Calculated properties

According to r2SCAN, the recoil ejection of O from the surface of rearranged form of bare β-Ga2O3(010) (kick along the outward normal to the O atom, which has 3 O-Ga bonds to the surface and lies 1.53 Å below the highest atom, 1.37 nm² cell at 0 K) has a mean length of its O-Ga bonds to the surface (before the kick) of 1.91 Å, a Bader charge of the kicked O (before the kick) of -1.28 e and a mean Bader charge of the Ga bonded to it (before the kick) of 1.88 e.